DFT results

## reaction Mo(N(CH3)2)3* → Mo(N(CH3)2)2* + N(CH3)2* on Si-terminated tetragonal MoSi2(112)
r2SCAN+rVV10//rev-vdW-DF2 results
remark: this method puts whole depositions too far uphill
energy change of the surface reaction, each species adsorbed on its own: -1.06 eV

## Cl-terminated Ge(100)-(2×1), one Cl per dimer atom, etch step (*Ge)GeCl3 → *GeCl + GeCl2(g) (GeCl2 leaving; once the site has reacted with 2 Cl2), simulation cell with a 1.28 nm² cross-section parallel to the surface
HSE06-D3(BJ)//r2SCAN+rVV10 results
remark: not checked against measurements; includes the strain of a crowded layer
reaction energy with the adsorbed products as the final state: -0.08 eV